Within r2SCAN meta-GGA, AgEuO4Ti (Pbcm) is found to have a plasma frequency of 0.17 eV, a rms Fermi velocity of 0.76 ×10⁵ m/s, a lowest plasma frequency of 0.00 eV, a highest plasma frequency of 0.23 eV, a resistivity times mean free path along best axis of 958 ×10⁻¹⁶ Ω m² and a spin polarisation of current of 100 %. CuGa3V12 (Pmmm) was studied in r2SCAN meta-GGA, where its plasma frequency equals 1.76 eV, its rms Fermi velocity equals 1.27 ×10⁵ m/s, its resistivity times mean free path equals 22.7 ×10⁻¹⁶ Ω m², its lowest plasma frequency equals 1.69 eV, its highest plasma frequency equals 1.81 eV and its resistivity times mean free path along best axis equals 22.2 ×10⁻¹⁶ Ω m². Within r2SCAN meta-GGA, Cr6IrRh5 (Immm) is found to have a plasma frequency of 4.66 eV, a rms Fermi velocity of 3.23 ×10⁵ m/s, a resistivity times mean free path of 8.28 ×10⁻¹⁶ Ω m², a lowest plasma frequency of 4.42 eV, a highest plasma frequency of 4.92 eV and a resistivity times mean free path along best axis of 7.56 ×10⁻¹⁶ Ω m². Ba3Ga3Rh (C2/m) was studied in r2SCAN meta-GGA, where its plasma frequency equals 2.53 eV, its rms Fermi velocity equals 3.43 ×10⁵ m/s, its resistivity times mean free path equals 28.1 ×10⁻¹⁶ Ω m², its lowest plasma frequency equals 1.33 eV, its highest plasma frequency equals 3.72 eV and its resistivity times mean free path along best axis equals 13.4 ×10⁻¹⁶ Ω m². CoRh5 (P4/mmm) was studied in r2SCAN meta-GGA, where its plasma frequency equals 6.12 eV, its rms Fermi velocity equals 4.10 ×10⁵ m/s, its resistivity times mean free path equals 5.82 ×10⁻¹⁶ Ω m², its lowest plasma frequency equals 3.67 eV, its highest plasma frequency equals 7.03 eV and its resistivity times mean free path along best axis equals 4.47 ×10⁻¹⁶ Ω m². Within r2SCAN+rVV10, Au2AsTe (Cm) is found to have a plasma frequency of 4.23 eV, a rms Fermi velocity of 7.16 ×10⁵ m/s, a resistivity times mean free path of 21.5 ×10⁻¹⁶ Ω m², a lowest plasma frequency of 2.01 eV, a highest plasma frequency of 5.61 eV and a resistivity times mean free path along best axis of 12.6 ×10⁻¹⁶ Ω m². Within r2SCAN meta-GGA, CaInSc (P63/mmc) is found to have a plasma frequency of 1.68 eV, a rms Fermi velocity of 4.31 ×10⁵ m/s, a resistivity times mean free path of 76.4 ×10⁻¹⁶ Ω m², a lowest plasma frequency of 1.67 eV, a highest plasma frequency of 1.70 eV and a resistivity times mean free path along best axis of 72.8 ×10⁻¹⁶ Ω m². Within r2SCAN meta-GGA, NSnY2 (R-3m) is found to have a plasma frequency of 3.72 eV, a rms Fermi velocity of 6.42 ×10⁵ m/s, a resistivity times mean free path of 24.0 ×10⁻¹⁶ Ω m², a lowest plasma frequency of 1.94 eV, a highest plasma frequency of 4.34 eV and a resistivity times mean free path along best axis of 18.1 ×10⁻¹⁶ Ω m². Within r2SCAN meta-GGA, Ge5Ir3La2 (Ibam) is found to have a plasma frequency of 2.39 eV, a rms Fermi velocity of 3.50 ×10⁵ m/s, a resistivity times mean free path of 33.6 ×10⁻¹⁶ Ω m², a lowest plasma frequency of 2.25 eV, a highest plasma frequency of 2.57 eV and a resistivity times mean free path along best axis of 30.6 ×10⁻¹⁶ Ω m². Within r2SCAN meta-GGA, BSiY (P-6m2) is found to have a plasma frequency of 3.66 eV, a rms Fermi velocity of 7.08 ×10⁵ m/s, a resistivity times mean free path of 27.7 ×10⁻¹⁶ Ω m², a lowest plasma frequency of 3.59 eV, a highest plasma frequency of 3.70 eV and a resistivity times mean free path along best axis of 26.8 ×10⁻¹⁶ Ω m². C3Sc2W2 (C2/m) was studied in r2SCAN meta-GGA, where its plasma frequency equals 3.59 eV, its rms Fermi velocity equals 4.91 ×10⁵ m/s, its resistivity times mean free path equals 19.8 ×10⁻¹⁶ Ω m², its lowest plasma frequency equals 2.60 eV, its highest plasma frequency equals 4.21 eV and its resistivity times mean free path along best axis equals 14.8 ×10⁻¹⁶ Ω m². Sc5Rh4Zn (P4/mmm) was studied in r2SCAN meta-GGA, where its plasma frequency equals 4.00 eV, its rms Fermi velocity equals 5.48 ×10⁵ m/s, its resistivity times mean free path equals 18.1 ×10⁻¹⁶ Ω m², its lowest plasma frequency equals 3.79 eV, its highest plasma frequency equals 4.10 eV and its resistivity times mean free path along best axis equals 16.3 ×10⁻¹⁶ Ω m². Y5SeS5 (C2/m) was studied in r2SCAN meta-GGA, where its plasma frequency equals 4.22 eV, its rms Fermi velocity equals 7.29 ×10⁵ m/s, its resistivity times mean free path equals 20.9 ×10⁻¹⁶ Ω m², its lowest plasma frequency equals 3.32 eV, its highest plasma frequency equals 4.80 eV and its resistivity times mean free path along best axis equals 17.1 ×10⁻¹⁶ Ω m². Ru2CrAl (P4/mmm) was studied in r2SCAN meta-GGA, where its plasma frequency equals 3.59 eV, its rms Fermi velocity equals 3.94 ×10⁵ m/s, its resistivity times mean free path equals 17.4 ×10⁻¹⁶ Ω m², its lowest plasma frequency equals 1.08 eV, its highest plasma frequency equals 4.33 eV and its resistivity times mean free path along best axis equals 11.9 ×10⁻¹⁶ Ω m². Mg2Pd3Zn6 (P-1) was studied in r2SCAN meta-GGA, where its plasma frequency equals 6.19 eV, its rms Fermi velocity equals 9.79 ×10⁵ m/s, its resistivity times mean free path equals 13.1 ×10⁻¹⁶ Ω m², its lowest plasma frequency equals 5.20 eV, its highest plasma frequency equals 6.85 eV and its resistivity times mean free path along best axis equals 10.9 ×10⁻¹⁶ Ω m². Within r2SCAN meta-GGA, Cu4MgSr (F-43m) is found to have a plasma frequency of 4.53 eV, a rms Fermi velocity of 4.25 ×10⁵ m/s and a resistivity times mean free path of 11.7 ×10⁻¹⁶ Ω m². Within r2SCAN+rVV10, La3AsNS (P21/m) is found to have a plasma frequency of 2.18 eV, a rms Fermi velocity of 3.70 ×10⁵ m/s, a resistivity times mean free path of 42.6 ×10⁻¹⁶ Ω m², a lowest plasma frequency of 1.78 eV, a highest plasma frequency of 2.41 eV and a resistivity times mean free path along best axis of 37.0 ×10⁻¹⁶ Ω m². Hg3Tl (Pm-3m) was studied in r2SCAN meta-GGA, where its plasma frequency equals 6.64 eV, its rms Fermi velocity equals 12.6 ×10⁵ m/s and its resistivity times mean free path equals 14.4 ×10⁻¹⁶ Ω m². Within r2SCAN meta-GGA, ReSiTa (P-62m) is found to have a plasma frequency of 2.92 eV, a rms Fermi velocity of 2.51 ×10⁵ m/s, a resistivity times mean free path of 16.9 ×10⁻¹⁶ Ω m², a lowest plasma frequency of 2.35 eV, a highest plasma frequency of 3.82 eV and a resistivity times mean free path along best axis of 12.1 ×10⁻¹⁶ Ω m². V2Mo5 (C2/m) was studied in r2SCAN meta-GGA, where its plasma frequency equals 6.95 eV, its rms Fermi velocity equals 7.29 ×10⁵ m/s, its resistivity times mean free path equals 7.88 ×10⁻¹⁶ Ω m², its lowest plasma frequency equals 6.66 eV, its highest plasma frequency equals 7.25 eV and its resistivity times mean free path along best axis equals 7.45 ×10⁻¹⁶ Ω m². Within r2SCAN meta-GGA, CCr2PZr (Cmcm) is found to have a plasma frequency of 2.26 eV, a rms Fermi velocity of 2.47 ×10⁵ m/s, a resistivity times mean free path of 25.5 ×10⁻¹⁶ Ω m², a lowest plasma frequency of 1.99 eV, a highest plasma frequency of 2.69 eV and a resistivity times mean free path along best axis of 18.6 ×10⁻¹⁶ Ω m². Within r2SCAN meta-GGA, SrPd2Al (P63/mmc) is found to have a plasma frequency of 5.56 eV, a rms Fermi velocity of 7.68 ×10⁵ m/s, a resistivity times mean free path of 12.9 ×10⁻¹⁶ Ω m², a lowest plasma frequency of 3.39 eV, a highest plasma frequency of 6.37 eV and a resistivity times mean free path along best axis of 10.2 ×10⁻¹⁶ Ω m². Cu3Sc4Zn (Pmmm) was studied in r2SCAN meta-GGA, where its plasma frequency equals 4.77 eV, its rms Fermi velocity equals 4.81 ×10⁵ m/s, its resistivity times mean free path equals 10.8 ×10⁻¹⁶ Ω m², its lowest plasma frequency equals 4.63 eV, its highest plasma frequency equals 4.96 eV and its resistivity times mean free path along best axis equals 9.82 ×10⁻¹⁶ Ω m². Ga4Ge3PdSr2 (P-4m2) was studied in r2SCAN meta-GGA, where its plasma frequency equals 3.76 eV, its rms Fermi velocity equals 6.51 ×10⁵ m/s, its resistivity times mean free path equals 25.1 ×10⁻¹⁶ Ω m², its lowest plasma frequency equals 1.46 eV, its highest plasma frequency equals 4.49 eV and its resistivity times mean free path along best axis equals 18.1 ×10⁻¹⁶ Ω m². SrPd6In6 (Immm) was studied in r2SCAN meta-GGA, where its plasma frequency equals 4.19 eV, its rms Fermi velocity equals 4.83 ×10⁵ m/s, its resistivity times mean free path equals 15.6 ×10⁻¹⁶ Ω m², its lowest plasma frequency equals 3.21 eV, its highest plasma frequency equals 5.48 eV and its resistivity times mean free path along best axis equals 10.5 ×10⁻¹⁶ Ω m². Yb4Mn2Sn5 (C2/m) was studied in r2SCAN meta-GGA, where its plasma frequency equals 1.61 eV, its rms Fermi velocity equals 1.93 ×10⁵ m/s, its resistivity times mean free path equals 40.3 ×10⁻¹⁶ Ω m², its lowest plasma frequency equals 1.05 eV, its highest plasma frequency equals 2.03 eV and its resistivity times mean free path along best axis equals 27.7 ×10⁻¹⁶ Ω m². HfTi2As2 (P4/mbm) was studied in r2SCAN meta-GGA, where its plasma frequency equals 2.50 eV, its rms Fermi velocity equals 3.06 ×10⁵ m/s, its resistivity times mean free path equals 27.4 ×10⁻¹⁶ Ω m², its lowest plasma frequency equals 2.38 eV, its highest plasma frequency equals 2.55 eV and its resistivity times mean free path along best axis equals 26.5 ×10⁻¹⁶ Ω m². Within r2SCAN meta-GGA, Al5MnRh4 (P4/mmm) is found to have a plasma frequency of 3.91 eV, a rms Fermi velocity of 5.57 ×10⁵ m/s, a resistivity times mean free path of 20.5 ×10⁻¹⁶ Ω m², a lowest plasma frequency of 3.67 eV, a highest plasma frequency of 4.02 eV and a resistivity times mean free path along best axis of 18.8 ×10⁻¹⁶ Ω m². In2Pt9Zn (P4/mmm) was studied in r2SCAN meta-GGA, where its plasma frequency equals 4.90 eV, its rms Fermi velocity equals 4.41 ×10⁵ m/s, its resistivity times mean free path equals 10.1 ×10⁻¹⁶ Ω m², its lowest plasma frequency equals 4.28 eV, its highest plasma frequency equals 5.19 eV and its resistivity times mean free path along best axis equals 8.92 ×10⁻¹⁶ Ω m². Within r2SCAN meta-GGA, anticotunnite dimagnesium silicide is found to have a plasma frequency of 2.19 eV, a rms Fermi velocity of 5.48 ×10⁵ m/s, a resistivity times mean free path of 61.3 ×10⁻¹⁶ Ω m², a lowest plasma frequency of 1.85 eV, a highest plasma frequency of 2.45 eV and a resistivity times mean free path along best axis of 51.9 ×10⁻¹⁶ Ω m². Ag3Ga7Zn (C2/m) was studied in r2SCAN meta-GGA, where its plasma frequency equals 6.17 eV, its rms Fermi velocity equals 9.42 ×10⁵ m/s, its resistivity times mean free path equals 12.8 ×10⁻¹⁶ Ω m², its lowest plasma frequency equals 5.57 eV, its highest plasma frequency equals 6.74 eV and its resistivity times mean free path along best axis equals 11.1 ×10⁻¹⁶ Ω m². Ge3Pt4Sr2Zn (P-4m2) was studied in r2SCAN meta-GGA, where its plasma frequency equals 4.47 eV, its rms Fermi velocity equals 5.38 ×10⁵ m/s, its resistivity times mean free path equals 14.0 ×10⁻¹⁶ Ω m², its lowest plasma frequency equals 3.57 eV, its highest plasma frequency equals 4.85 eV and its resistivity times mean free path along best axis equals 11.9 ×10⁻¹⁶ Ω m².